{"compound": "Bi3O4F", "space_group": "R-3m", "method": "r²SCAN shifted to the HSE06 gap", "ordinary refractive index at 589 nm": 2.44, "index of refraction along c at a wavelength of 589 nm": 2.38}
{"compound": "Y-Cu-Ag compound Y3Cu4Ag2", "space_group": "C2/m", "method": "r²SCAN", "mean Bader charge on yttrium atoms [e]": 1.68, "mean Bader charge on copper atoms [e]": -0.77, "mean Bader charge on silver atoms [e]": -0.98}
{"compound": "epsilon-Ag2V4O11", "space_group": "C2/m", "method": "r²SCAN", "Pugh's ratio B/G": 2.63, "longitudinal elastic wave velocity (v_l) [km s⁻¹]": 5.28, "shear sound velocity [km s⁻¹]": 2.65, "mean sound speed [km s⁻¹]": 2.97, "characteristic Debye temperature Θ [K]": 387, "minimum lattice thermal conductivity κ_min [W/(m·K)]": 1.1}
{"compound": "LuO2H", "space_group": "P21/m", "method": "r²SCAN", "calculated bandgap energy [eV]": 4.4}
{"compound": "barium aluminum chloride (BaAlCl5)", "space_group": "C2/c", "method": "r²SCAN+rVV10", "absolute value of eQV_zz/h at the aluminum nucleus [MHz]": 0.847, "frequency of the uppermost Al NQR line [MHz]": 0.247}
{"compound": "Rb5(HF2)F4·2H2O", "space_group": "Pccn", "method": "r²SCAN", "average electron effective mass [m_e]": 0.52}
{"compound": "Sr2CuRuO6", "space_group": "I4/m", "method": "r²SCAN+U", "nearest-neighbour Ru–O distance [angstrom]": 1.91, "nearest-neighbour Cu–O distance [angstrom]": 1.96, "nearest-neighbour Sr–O distance [angstrom]": 2.59}
{"compound": "Zr6InGa", "space_group": "Pm-3", "method": "r²SCAN", "avg. Bader vol. (Zr) [Å3]": 19.8, "avg. Bader vol. (In) [Å3]": 28.4, "avg. Bader vol. (Ga) [Å3]": 26.1}
{"compound": "Sr-Pd-Pt-Al compound SrPdPtAl2", "space_group": "P4/nmm", "method": "r²SCAN", "avg. Bader vol. (Sr) [Å3]": 17.9, "avg. Bader vol. (Pd) [Å3]": 26.5, "avg. Bader vol. (Pt) [Å3]": 37.1, "avg. Bader vol. (Al) [Å3]": 8.8}
{"compound": "Bi2Sr2O2Te3", "space_group": "C2/m", "method": "GW (G0W0@r²SCAN)", "calculated smallest valence-to-conduction band separation at the same k-point [eV]": 1.90, "spectral weight of the quasiparticle peak at the VBM": 0.76, "quasi-particle pole strength at the conduction band bottom": 0.78, "calculated band gap in the presence of spin-orbit coupling [eV]": 1.14, "calculated lowest direct bandgap including spin-orbit interaction [eV]": 1.14}
{"compound": "nickel americium oxide (Ni4AmO8)", "space_group": "C2/m", "method": "r²SCAN+U", "electron m* at 5° relative to the a–b plane normal [m_e]": 2.5, "electron effective mass along the b axis [m_e]": 2.8, "conduction-band effective mass at 5° from the a axis [m_e]": 3.0}
{"compound": "lanthanum iridium bismuth oxide (La3IrBiO)", "space_group": "P21/m", "method": "r²SCAN+rVV10", "ratio of absorption cross-section to particle volume for a small sphere suspended in water at wavelengths of 400 to 700 nm [μm²/μm³]": 13, "ratio of absorption cross-section to particle volume for a small sphere suspended in water at wavelengths of 700 to 1350 nm [μm²/μm³]": 5.1}